DFT results

We ran r²SCAN on Cr-segregated Ru(0001)/TaN(0001) coincidence interface, with TaN in the WC prototype and Ta-terminated (one solute atom per 1.01 nm², matched at 16:13 surface cells, rotated by 13.9°, TaN strained by 2.2% and 2.2%) (remark: not checked against measurements; an idealized interface, with no sites tried inside the TaN; the host has moments that may be an artifact; the conductor would break within itself first) and found that its free-surface segregation energy in ruthenium, solute on the Ru fracture surface, referenced to a bulk substitutional site (negative if bound) is -0.40 eV.

We ran r²SCAN on Al at the coincidence interface of Ru(0001) with Ti(0001) (one solute atom per 1.01 nm², matched at 16:13 surface cells, rotated by 13.9°, Ti strained by 2.2% and 2.2%) (remark: not checked against measurements; an idealized interface, with no sites tried inside the Ti; the conductor would break within itself first) and found that its segregation energy E_seg^surf for the Ti free surface exposed by fracture, measured from a substitutional bulk Ru site (< 0 if bound) is 0.77 eV.

We ran r²SCAN on Ag at the Ru(0001)/O-terminated α-quartz SiO2(0001) coincidence interface (one solute atom per 0.82 nm², matched at 13:4 surface cells, rotated by 13.9°, SiO2 strained by -0.9% and -0.9%) (remark: not checked against measurements; an idealized interface, with no sites tried inside the SiO2; the fracture surfaces are metastable; the bare oxygen-rich face may have a lower form) and found that its free-surface segregation energy in ruthenium, solute on the Ru fracture surface, referenced to a bulk substitutional site (negative if bound) is -1.87 eV.